Computed values

Crystal & Case & Functional & Remark & Bader charge of Ru (ground state) [e] & Bader charge of Ru (with the core hole, counting its charge) [e] \\
\hline
Ru(0001) slab with an ordered (2×2) overlayer of O adatoms in threefold hcp positions (¼ monolayer) & surface Ru atom (bonded to H, O and 9 Ru, and to O of the adsorbate; 1.0 Å below the adsorbate-free surface's top heavy atom) beside the adsorbed product of the step H2O → OH* + H* (H2O dissociates at a bond to H), coverage 0.99 per nm² & r2SCAN on r2SCAN+rVV10 geometries & the product may have lower forms & 0.44 & 0.11 \\
bare RuAl(110) & surface Ru atom (bonded to 6 Al and 4 Ru, and to C and Pt of the adsorbate; 0.2 Å above the adsorbate-free surface's top heavy atom) beside reacted Pt(MeCp)Me3 (split into C8H12Pt (on Al and Ru), CH3 (on Al and Ru) and H (on Ru)), coverage 1.00 per nm² & r2SCAN on r2SCAN+rVV10 geometries & other products may be lower & -1.37 & -1.28 \\